Simulation summary

an oxygen vacancy near the a-Al$_{2}$O$_{3}$/β-Ga$_{2}$O$_{3}$($\bar{2}$01) interface (interface 1, depth 1.4 Å into a-Al$_{2}$O$_{3}$, 3 aluminum neighbors) was studied in HISS (remark: one site in one model; a metastable level in HSE06; the same calculation in HSE06 missed its lab check), where its transition level above valence band of β-Ga2O3 (+1/0) equals 4.34 eV.
W on Ga's site with added H near the interface of amorphous SiO2 on β-Ga2O3(-201) (2.6 Å into β-Ga$_{2}$O$_{3}$ from interface 1) was studied in HISS (remark: one site in one model; not checked against measurements), where its transition level above valence band of β-Ga2O3 (+4/+3) equals 1.71 eV and its transition level above valence band of β-Ga2O3 (+3/+2) equals 3.03 eV.